CrVF5 (C2/c)
functional: r²SCAN+U
degree of spin polarisation of a current flowing in the best direction: 0.0 %
maximal altermagnetic spin-splitting energy: 0.00 eV
mean altermagnetic band splitting: 0.000 eV
energy gain of the most stable altermagnetic configuration over the lowest non-altermagnetic one: -6.5 meV per magnetic atom